Within r²SCAN+rVV10 with HSE06 band edges, a cubic Ni3Ge(111)/cubic calcium fluoride (111) Schottky contact (remark: this method failed a lab check: a barrier's change between two metals on one substrate) is found to have an n-type Schottky barrier of 3.87 eV and a p-type Schottky barrier of 5.62 eV.